DFT results

1. IrCoSi<sub>2</sub> in P2<sub>1</sub>, monoclinic, neutral iridium-site vacancy, 32-atom supercell, elemental reference states: DFT-LDA (remark: doubtful: it includes the strain energy of another functional's geometry) formation energy E<sub>f</sub> 1.46 eV
2. rhombohedral diantimony tritelluride in R-3m, rhombohedral, neutral tellurium-site vacancy (3-fold site), +3% biaxial (0001) strain, 35-atom supercell, Te-rich conditions: PET-OMat-S+D3(BJ) (machine-learned potential) formation energy E<sub>f</sub> 1.37 eV
3. Al<sub>2</sub>GaP<sub>3</sub> in P3m1, trigonal, neutral interstitial aluminum, 24-atom supercell, elemental reference states: DFT-LDA (remark: doubtful: it includes the strain energy of another functional's geometry) formation energy E<sub>f</sub> 3.06 eV
4. ordered Mg<sub>0.25</sub>Zn<sub>0.75</sub>O in Pm-3m, cubic, neutral oxygen-site vacancy (next to 2 Mg and 4 Zn), 32-atom supercell, elemental reference states: PBE+D3 (remark: doubtful: the cell isn't fully relaxed) formation energy E<sub>f</sub> 4.70 eV
5. CdHgZnTe3 in P3m1, neutral Hg-on-Zn antisite, 24-atom cell, from the pure elements: MACE-MPA-0 (machine-learned potential) formation energy E<sub>f</sub> 0.51 eV
6. W2SeTe3 in Pm, neutral Se vacancy (site 1 of 2), 24-atom cell, from the pure elements: PBE+D3(BJ) formation energy E<sub>f</sub> 3.60 eV
7. ordered Sn<sub>0.75</sub>Si<sub>0.25</sub>O<sub>2</sub> in Cmmm, orthorhombic, neutral oxygen-site vacancy (next to 3 Sn), 24-atom supercell, elemental reference states: DFT (PBE) formation energy E<sub>f</sub> 3.57 eV
8. CoZnO<sub>2</sub> in P-4m2, tetragonal, neutral interstitial oxygen, 32-atom supercell, elemental reference states: DFT (PBEsol) formation energy E<sub>f</sub> -0.73 eV
9. ordered In<sub>0.25</sub>Ga<sub>0.75</sub>Te in P3m1, trigonal, neutral tellurium-site vacancy (site 1 of 4), 32-atom supercell, elemental reference states: PBE+D3(BJ) formation energy E<sub>f</sub> 1.74 eV
10. CoPdTe<sub>4</sub> in P2/m, monoclinic, neutral palladium-on-cobalt antisite, biaxially strained by -1.6% in (001) (hexagonal {10-10}), supercell of 24 atoms, referenced to the elemental phases: DFT-LDA formation energy E<sub>f</sub> -0.22 eV
11. Sn4S7Se in P1, neutral Se-on-Sn antisite (site 4 of 4), 24-atom cell, from the pure elements: r2SCAN meta-GGA (remark: doubtful: it includes the strain energy of another functional's geometry) formation energy E<sub>f</sub> 2.47 eV
12. nickel ditelluride in Pa-3, cubic, neutral tellurium-site vacancy, 24-atom cell, Te-rich growth conditions: DFT (PBEsol) (remark: doubtful) formation energy E<sub>f</sub> 1.88 eV
13. rutile-type silicon(IV) oxide, neutral oxygen-site vacancy, 24-atom cell, Si-rich growth conditions: PBE+D3 (remark: doubtful: it includes the strain energy of another functional's geometry) formation energy E<sub>f</sub> 2.35 eV
14. HgSnCO in R3m, rhombohedral, neutral mercury-site vacancy, 64-atom supercell, elemental reference states: r2SCAN meta-GGA formation energy E<sub>f</sub> 2.29 eV
15. ordered In<sub>0.75</sub>Ga<sub>0.25</sub>Se<sub>0.75</sub>S<sub>0.25</sub> in P3m1, trigonal, neutral indium-on-selenium antisite (site 3 of 3), 32-atom supercell, elemental reference states: r2SCAN+D3(BJ)-ATM (remark: doubtful: it includes the strain energy of another functional's geometry) formation energy E<sub>f</sub> 3.09 eV
16. ZnAl<sub>2</sub>SiO<sub>6</sub> in P-3m1, trigonal, neutral silicon-on-zinc antisite, 40-atom supercell, elemental reference states: PBE+D3(BJ) formation energy E<sub>f</sub> 0.19 eV